{"formula": "In₂NAs", "sg": "P3m1, no. 156", "case": "in the In₂NP lattice", "xc": "DFT (PBE)", "near-Fermi-level density of states (DOS, window half-width ≈ 0.2 eV) [states/eV per atom]": 0.162, "average band velocity magnitude at EF [10⁵ m/s]": 3.938}
{"formula": "MnFe₂Co₂", "sg": "Fmmm, no. 69", "case": "(001) biaxial strain, ε = +2.25%", "xc": "DFT (PBE)", "near-Fermi-level density of states (DOS, window half-width ≈ 0.2 eV) [states/eV per atom]": 1.133, "electron spin polarization in an energy window around EF [%]": 8.00, "largest local spin magnetic moment μ_spin [Bohr magnetons]": 2.483}
{"formula": "TiPtTe₄", "sg": "P2/m, no. 10", "xc": "PBE+D3(BJ)", "near-Fermi-level density of states (DOS, window half-width ≈ 0.2 eV) [states/eV per atom]": 0.590, "electron spin polarization in an energy window around EF [%]": 19.74, "largest local spin magnetic moment μ_spin [Bohr magnetons]": 0.190}
{"formula": "HfWN₂", "sg": "P6̄m2, no. 187", "case": "(0001) biaxial strain, ε = +3%", "xc": "optB88-vdW", "near-Fermi-level density of states (DOS, window half-width ≈ 0.2 eV) [states/eV per atom]": 0.394, "average band velocity magnitude at EF [10⁵ m/s]": 3.081, "strain energy per atom [meV/atom]": 31.65, "half-trace of the in-plane stress tensor (compression negative) [GPa]": 14.26}
{"formula": "YRe₂SiC", "sg": "Cmcm, no. 63", "case": "under uniaxial strain of -1.5% in the [100] direction", "xc": "DFT (PBEsol)", "near-Fermi-level density of states (DOS, window half-width ≈ 0.2 eV) [states/eV per atom]": 0.462, "strain energy per atom [meV/atom]": 2.142, "tension-positive uniaxial stress [GPa]": -2.423}
{"formula": "AuInSn₃", "sg": "Cc, no. 9", "xc": "DFT (PBE)", "near-Fermi-level density of states (DOS, window half-width ≈ 0.2 eV) [states/eV per atom]": 0.392}
{"formula": "Ru₄Ir", "sg": "P3̄m1, no. 164", "xc": "DFT-LDA", "near-Fermi-level density of states (DOS, window half-width ≈ 0.2 eV) [states/eV per atom]": 0.832}
{"formula": "Pd₂In₂Bi", "sg": "P3m1, no. 156", "xc": "DFT (PBE)", "near-Fermi-level density of states (DOS, window half-width ≈ 0.2 eV) [states/eV per atom]": 0.455}
{"formula": "Ni2GeSi", "sg": "P21/m", "case": "+2.4% biaxial strain in the (001) plane", "xc": "DFT-LDA", "near-Fermi-level density of states (DOS, window half-width ≈ 0.2 eV) [states/eV per atom]": 0.266}
{"formula": "η-Hf₃N₂", "sg": "R3̄m, no. 166", "case": "under uniaxial strain of -2% in the [0001] direction", "xc": "DFT (PBE)", "near-Fermi-level density of states (DOS, window half-width ≈ 0.2 eV) [states/eV per atom]": 0.303, "strain energy per atom [meV/atom]": 5.872, "tension-positive uniaxial stress [GPa]": -6.736}
{"formula": "PbSnAs₂", "sg": "R3m, no. 160", "case": "in the PbGeAs₂ lattice", "xc": "PBE+D3(BJ)", "near-Fermi-level density of states (DOS, window half-width ≈ 0.2 eV) [states/eV per atom]": 0.230, "average band velocity magnitude at EF [10⁵ m/s]": 3.934}
{"formula": "MnCoNi₆", "sg": "Pmm2, no. 25", "case": "under uniaxial strain of -1% in the [010] direction", "xc": "DFT (PBEsol)", "near-Fermi-level density of states (DOS, window half-width ≈ 0.2 eV) [states/eV per atom]": 1.194, "electron spin polarization in an energy window around EF [%]": -53.97, "largest local spin magnetic moment μ_spin [Bohr magnetons]": 3.004, "strain energy per atom [meV/atom]": 0.914, "tension-positive uniaxial stress [GPa]": -2.848}